Simulation summary

formula	space group	system	functional	remark	E_surf [J/m²]
C1 Cr2 N1 Nb2	P21/m	(0 1 0) facet, 4.6 Å film	PET-OMat-S (machine-learned potential)	-	2.7
Al1 As1 Ga1 N1	R3m	(11-20) facet, 5.4 Å film	r²SCAN	-	0.6
Mg3 O4 Zn1	P4/mmm	(1 1 0) facet, 10.6 Å film	SevenNet-l3i5 (machine-learned potential)	-	0.8
Al4 Ni3	C2/m	(1 1 0) facet, 10.9 Å film	AM05	doubtful: it includes the strain energy of another functional's geometry	1.7
antifluorite Rb2Se	-	(1 1 0) facet, 23.0 Å film	r²SCAN	-	0.2
As2 Ba1 Sr1 Zn1	P3m1	(11-20) facet, 4.4 Å film	LDA	doubtful: it includes the strain energy of another functional's geometry	0.8
C2 Si1 Ta1	R3m	(11-20) facet, 9.6 Å film	r²SCAN	-	1.9
Pd1 Pt1 Si2	Pmn21	(0 1 0) facet, 16.6 Å film	GGA-PBEsol	-	1.8
Mg1 Zn1	C2/m	(0 0 1) facet, 13.8 Å film	GGA-PBE	-	0.7
Ge1 Sb1 Ti1	P4/nmm	(1 0 0) facet, 9.2 Å film	GGA-PBE	doubtful: it includes the strain energy of another functional's geometry	1.2
Ag1 Cl5 Na4	Immm	(1 0 0) facet, 8.0 Å film	PBE+D3	doubtful: it includes the strain energy of another functional's geometry	0.5
Al1 As6 Ga3 In2	P31m	(10-10) facet, 12.3 Å film	PET-MAD-S 1.6 (machine-learned potential)	-	0.5
CoAgCu	P21/m	(010) surface, 5.4 Å film	GGA-PBE	-	1.2
MoPt2-type VPt2	Immm	(010) surface, 5.7 Å film	MEAM (force field)	-	2.7
Fe1 Ni4 Pd2	C2/m	(1 0 0) facet, 4.2 Å film	PET-OMat-S (machine-learned potential)	-	2.0
Bi1 O4 P1	Cmcm	(0 0 1) facet, 10.8 Å film	r²SCAN	-	0.4